First-principles data

* ordered ZnTe0.5Se0.5 (I-42d): r2SCAN+rVV10 shifted to the HSE06 gap calculated onset above band gap 0.07 eV, onset of direct absorption at 10 per μm 3.48 eV, direct absorption at 589 nm 0.00 per μm, efficiency of an ideal solar cell 0.5 μm thick by direct absorption 14.7 %
* EuAsO2Cl (P21/m): r2SCAN shifted to the HSE06 gap calculated onset above band gap 0.04 eV, onset of direct absorption at 10 per μm 2.55 eV, direct absorption at 589 nm 0.00 per μm, efficiency of an ideal solar cell 0.5 μm thick by direct absorption 13.5 %
* SrCoOsO6 (P312): r2SCAN+U shifted to the HSE06 gap calculated onset above band gap 0.09 eV, onset of direct absorption at 10 per μm 2.22 eV, direct absorption at 589 nm 2.8 per μm, efficiency of an ideal solar cell 0.5 μm thick by direct absorption 23.0 %
* Na3CrO4 (P21): r2SCAN+U shifted to the HSE06 gap calculated onset above band gap 0.10 eV, onset of direct absorption at 10 per μm 2.65 eV, direct absorption at 589 nm 0.00 per μm, efficiency of an ideal solar cell 0.5 μm thick by direct absorption 4.8 %
* Rb2SnI3Br (Immm): r2SCAN+rVV10 shifted to the HSE06 gap calculated onset above band gap 0.00 eV, onset of direct absorption at 10 per μm 1.88 eV, direct absorption at 589 nm 11 per μm, efficiency of an ideal solar cell 0.5 μm thick by direct absorption 33.2 %
* LiSrAsS3 (P21/c): r2SCAN shifted to the HSE06 gap calculated onset above band gap 0.36 eV, onset of direct absorption at 10 per μm 3.48 eV, direct absorption at 589 nm 0.00 per μm, efficiency of an ideal solar cell 0.5 μm thick by direct absorption 4.2 %
* Ba2UPuO6 (I4/m): r2SCAN+U shifted to the HSE06 gap calculated onset above band gap 0.38 eV, onset of direct absorption at 10 per μm 2.99 eV, direct absorption at 589 nm 0.00 per μm, efficiency of an ideal solar cell 0.5 μm thick by direct absorption 7.5 %
* Ho3NSe3 (C2/c): r2SCAN shifted to the HSE06 gap (remark: 4f levels left out) calculated onset above band gap 0.64 eV, onset of direct absorption at 10 per μm 3.40 eV, direct absorption at 589 nm 0.00 per μm, efficiency of an ideal solar cell 0.5 μm thick by direct absorption 4.7 %